First-principles data

With the RPA on a reaction (on r²SCAN's orbitals), we obtain for calcium magnesium telluride (CaMg₄Te₅) (#82) a random-phase approximation (RPA) energy to liberate solid tellurium of 2.03 eV per Te atom.